Y4Bi3 [I-43d, No. 220], neutral vacancy on the yttrium sublattice (VY), supercell of 28 atoms, under yttrium-rich conditions / MACE-MPA-0 (machine-learned potential) / formation energy: 0.80 eV
Pt2PdGe4(11-20) surface [R-3m, No. 166], 9.9 Å thick film / HSE06 / work function: 4.72 eV
NbCrP(10-10) surface [P-62m, No. 189], 5.5 Å thick film / HSE06 / calculated band gap: 0.00 eV
WCoPt2 [Cmcm, No. 63] / PBEsol / net magnetic moment: 0.10 μB/atom
rhombohedral Mn5Al8, vanadium replacing aluminum (next to 9 Al and 3 Mn), substitution level 1/16 / PBEsol+DMFT / largest lasting moment of a d shell in the paramagnet: 2.403 μB / largest instantaneous moment of a d shell: 2.908 μB
thortveitite (scandium disilicate) [C2/m, No. 12], chromium replacing silicon (CrSi), substitution level 1/8 / BEEF-vdW (remark: doubtful: it includes the strain energy of another functional's geometry) / substitution energy: 3.40 eV
Ag2SiS3 [Cc, No. 9], zinc replacing silver (ZnAg) (site 1 of 2), substitution level 1/12 / r2SCAN / net spin moment of the cell: 1 μB / largest spin moment on one atom: 0.216 μB
ordered Sc3In0.5Ga0.5 [P4/mmm, No. 123], niobium replacing scandium (NbSc) (next to 4 In and 8 Sc), substitution level 1/24 / PBEsol / substitution energy: 0.62 eV